Calculated properties

Within HSE06+D3, Bi6TeO12 [R-3] is found to have a formation energy from the elements of -1.18 eV atom⁻¹.